DFT results

Crystal & Symmetry & Case & Theory & Strain component in the direction normal to (0001) [%] \\
\hline
AlBAs$_{2}$ & R3m & (0001) biaxial strain, ε = -1% & DFT (PBEsol) & 0.391 \\
hexagonal chromium disilicide & - & (0001) biaxial strain, ε = -1.5% & r2SCAN meta-GGA & 0.763 \\
Al4GaInP6 & P3m1, No. 156 & -1% (0001) biaxial strain & r2SCAN meta-GGA & 0.512 \\
In4As3Sb & R3m & -1.5% biaxial strain in the (0001) plane & r2SCAN meta-GGA & 0.897 \\